crystal; system; theory; remark; transition-state energy relative to the gas-phase reactant [eV]
the reaction NbCl5* → NbCl4* + Cl* on Si-terminated NbSi2(10-12) precovered with 7.8 Cl per nm²; 1.53 nm² cell; rev-vdW-DF2; "this method missed its lab check on clean surfaces' barriers; the layer has a lower arrangement that the search missed; the saddle has no imaginary mode on a rigid slab; the surface itself rearranges; the layer rearranges into a higher form than its reference, and a lower one may exist"; 1.90
the reaction Ir(CH2CHCH2)(CO)3* → Ir(CO)3* + CH2CHCH2* on Ir(211) precovered with 7.7 O per nm²; 1.82 nm² cell; RPBE//rev-vdW-DF2; "the barrier may be too high, as the path starts above the reactants' lowest state; a lower path may have been missed"; 1.91
the reaction O2* → 2 O* on Rh(211) precovered with 1.7 hfac per nm²; 1.78 nm² cell, hfac: hexafluoroacetylacetonate; optB88-vdW//rev-vdW-DF2; "the same calculation in rev-vdW-DF2 missed its lab check on clean surfaces' barriers; the layer has a lower arrangement that the search missed; the search may have missed a lower arrangement of the layer; any barrier to entering the layer is left out"; -1.86
CH3OH* dissociation to CH3O* + H* on PF3/Mo(110) with 3.6 PF3 species/nm²; 1.12 nm² cell; rev-vdW-DF2; "this method missed its lab check on clean surfaces' barriers; any barrier to entering the layer is left out"; -0.76
reaction HCHO* → CH2* + O* on Ru(0001) precovered with 1.3 DMPD per nm²; 1.59 nm² cell, dmpd: 2,4-dimethylpentadienyl; optB88-vdW//rev-vdW-DF2; "the same calculation in rev-vdW-DF2 missed its lab check on clean surfaces' barriers; any barrier to entering the layer is left out"; -0.40
the reaction AlCl3* → AlCl2* + Cl* on Al/Ni-terminated NiAl(110) precovered with 1.2 iPr-amd per nm²; 1.64 nm² cell, iPr-amd: N,N'-diisopropylacetamidinate; RPBE//rev-vdW-DF2; the barrier may be too high, as the path starts above the reactants' lowest state; 0.50
the reaction Ni(CH2CHCH2)(Cp)* → Ni(CH2CHCH2)* + (Cp)* on Ni/Si-terminated NiSi(111) precovered with 2.6 N(CH3)2 per nm²; 1.16 nm² cell; rev-vdW-DF2; "this method missed its lab check on clean surfaces' barriers; the barrier may be too high, as the path starts above the reactants' lowest state; the layer rearranges into a higher form than its reference, and a lower one may exist; any barrier to entering the layer is left out"; -0.49
SiH2I2(ads) → SiHI2(ads) + H(ads) on TaSi2(10-12) (Si termination, I precoverage 6.5 nm⁻²); 1.53 nm² cell; RPBE//rev-vdW-DF2; "the barrier may be far too high, as the path may not begin at the reactant's lowest pose; the surface itself rearranges; the search may have missed a lower arrangement of the layer; a lower path, on which other bonds change too, may exist; any barrier to entering the layer is left out"; 3.54